DFT results

compound  case  functional  average Bader charge of Ho [e]  average Bader charge of Zr [e]  average Bader charge of O [e]
polar o-ZrO₂ with 6.25% of the cations replaced by Ho and 1.56% of the O sites left vacant as compensation  fully relaxed Zr₃₀Ho₂O₆₃ supercell, one special quasi-random structure  r²SCAN+rVV10  2.20  2.69  -1.35